Computed values

We ran HISS on Ni4W (I4/m) and found that its density of electronic states g(E) within roughly 0.2 eV on either side of the Fermi level is 0.456 states/eV per atom.
When a nanosheet of Mo3TaSe8 (Pm) (1 monolayer) is calculated with r2SCAN+rVV10, the density of electronic states g(E) within roughly 0.2 eV on either side of the Fermi level is 0.372 states/eV per atom.
When Ca6Ba (R-3) is calculated with AM05, the density of electronic states g(E) within roughly 0.2 eV on either side of the Fermi level is 1.329 states/eV per atom.
We ran DFT-r2SCAN on the (110) surface plane of Au8V (I4/mmm) (6.2-Å-thick slab) (remark: not the ground state) and found that its density of electronic states g(E) within roughly 0.2 eV on either side of the Fermi level is 0.349 states/eV per atom and its largest atomic spin magnetic moment is 2.492 μ_B.
When the (110) surface plane of AuRuTi2 (P4/mmm) (8.6-Å-thick slab) is calculated with HSE12s+SOC, the density of electronic states g(E) within roughly 0.2 eV on either side of the Fermi level is 0.741 states/eV per atom.
We ran HSEsol on the (001) surface of PuSb (Fm-3m) (6.2 Å film) and found that its density of electronic states g(E) within roughly 0.2 eV on either side of the Fermi level is 0.092 states/eV per atom, its spin polarization near the Fermi level is 73.99 % and its largest atomic spin magnetic moment is 4.885 μ_B.
When a (100) film of PdNiP (about 14 Å thick (on the ordered crystal's own axes)) is calculated with DFT-r2SCAN, the density of electronic states g(E) within roughly 0.2 eV on either side of the Fermi level is 0.444 states/eV per atom.
We ran N12 on the (100) surface plane of La3B2N4 (Immm) (5.4-Å-thick slab) (remark: doubtful: the cells may differ in a second way, such as a distortion that only some of them made, so their differences needn't come from the stated change) and found that its density of electronic states g(E) within roughly 0.2 eV on either side of the Fermi level is 0.409 states/eV per atom.
When a thin (100)-oriented layer of Al2Ta2Hf (about 11 Å thick, orientation given in the ordered crystal's axes, with indium in place of the outermost aluminum) is calculated with DFT-HSE06, the density of electronic states g(E) within roughly 0.2 eV on either side of the Fermi level is 0.683 states/eV per atom.
We ran DFT-r2SCAN on the (11-20) surface of NiSnSb2 (P3m1) (8.2 Å film) and found that its density of electronic states g(E) within roughly 0.2 eV on either side of the Fermi level is 0.416 states/eV per atom.
When the (001) surface of CaRu4Sn6 (I-42m) (14.7 Å film) is calculated with DFT-HSE06, the density of electronic states g(E) within roughly 0.2 eV on either side of the Fermi level is 0.447 states/eV per atom.
When the (11-20) surface of Mo2CoNi2Si4 (P-3m1) (7.5 Å film) is calculated with DFT-PBEsol, the density of electronic states g(E) within roughly 0.2 eV on either side of the Fermi level is 0.932 states/eV per atom.
We ran DFT-r2SCAN on InPtRhSc (I-4m2) and found that its density of electronic states g(E) within roughly 0.2 eV on either side of the Fermi level is 0.275 states/eV per atom and its mean magnitude of the group velocity on the Fermi surface is 7.373 10⁵ m/s.
We ran DFT-HSE06 on the (111) surface plane of Al2Ir6B (Fm-3m) (4.5-Å-thick slab) and found that its density of electronic states g(E) within roughly 0.2 eV on either side of the Fermi level is 0.636 states/eV per atom.
We ran BLYP on the (100) surface plane of IrMgGe (P4/nmm) (10.2-Å-thick slab) and found that its density of electronic states g(E) within roughly 0.2 eV on either side of the Fermi level is 0.422 states/eV per atom.
We ran DFT (LDA) on the (10-11) surface plane of Ca7Ba2 (P-31m) (10.1-Å-thick slab) and found that its density of electronic states g(E) within roughly 0.2 eV on either side of the Fermi level is 1.591 states/eV per atom.
When AlAg2 (Cm) is calculated with DFT (LDA), the density of electronic states g(E) within roughly 0.2 eV on either side of the Fermi level is 0.255 states/eV per atom.
We ran HSE03 on the (110) surface plane of Al5Rh4Ir (P4/mmm) (8.4-Å-thick slab) and found that its density of electronic states g(E) within roughly 0.2 eV on either side of the Fermi level is 0.311 states/eV per atom.
We ran HSE03 on Rb2NbBr2I4 (C2/m) (remark: doubtful: a missing or small moment may come from starting with too little spin, or none) and found that its density of electronic states g(E) within roughly 0.2 eV on either side of the Fermi level is 0.479 states/eV per atom.
We ran AM05 on Sn4Ni2Pd (R-3m) and found that its density of electronic states g(E) within roughly 0.2 eV on either side of the Fermi level is 0.357 states/eV per atom.
When WNbTe4 (Cm) is calculated with DFT (LDA), the density of electronic states g(E) within roughly 0.2 eV on either side of the Fermi level is 0.540 states/eV per atom.
When the (100) surface plane of PbTe3 (P4/nmm) (8.9-Å-thick slab) is calculated with DFT-HSE06 (remark: doubtful), the density of electronic states g(E) within roughly 0.2 eV on either side of the Fermi level is 0.305 states/eV per atom.
When the (11-20) surface plane of GaZnAg2Sc4 (R-3m) (4.7-Å-thick slab) is calculated with SOGGA, the density of electronic states g(E) within roughly 0.2 eV on either side of the Fermi level is 1.317 states/eV per atom.
We ran r2SCAN+SOC on the (001) surface plane of Al3GaW3Ge2 (C2) (20.0-Å-thick slab) and found that its density of electronic states g(E) within roughly 0.2 eV on either side of the Fermi level is 0.382 states/eV per atom.
We ran DFT-PBEsol on the (010) surface plane of Ir5Mn (Cmmm) (22.7-Å-thick slab) and found that its density of electronic states g(E) within roughly 0.2 eV on either side of the Fermi level is 0.945 states/eV per atom, its spin polarization near the Fermi level is 20.78 % and its largest atomic spin magnetic moment is 2.269 μ_B.
We ran DFT-PBEsol on the (111) surface plane of Rh6Ca2B (Fm-3m) (9.3-Å-thick slab) and found that its density of electronic states g(E) within roughly 0.2 eV on either side of the Fermi level is 0.739 states/eV per atom.
When Y3Se2 (R-3c) is calculated with DFT-r2SCAN, the density of electronic states g(E) within roughly 0.2 eV on either side of the Fermi level is 0.760 states/eV per atom.
We ran DFT-r2SCAN on the (101) surface of MgPd5Ag4 (P4/mmm) (12.3 Å film) and found that its density of electronic states g(E) within roughly 0.2 eV on either side of the Fermi level is 0.278 states/eV per atom.
We ran DFT-r2SCAN on the (10-10) surface plane of Cr2Nb (P63/mmc) (12.6-Å-thick slab) and found that its density of electronic states g(E) within roughly 0.2 eV on either side of the Fermi level is 0.993 states/eV per atom.
We ran HSE12s on the (100) surface of BaZn3Ga (I4mm) (4.5 Å film) and found that its density of electronic states g(E) within roughly 0.2 eV on either side of the Fermi level is 0.565 states/eV per atom.
We ran DFT-HSE06 on the (110) surface plane of IrV2Ti (F-43m) (8.5-Å-thick slab) and found that its density of electronic states g(E) within roughly 0.2 eV on either side of the Fermi level is 0.696 states/eV per atom.
When the (110) surface plane of CoRh4Ir5 (P4/mmm) (7.6-Å-thick slab) is calculated with DFT-r2SCAN, the density of electronic states g(E) within roughly 0.2 eV on either side of the Fermi level is 1.444 states/eV per atom, the spin polarization near the Fermi level is -6.51 % and the largest atomic spin magnetic moment is 2.167 μ_B.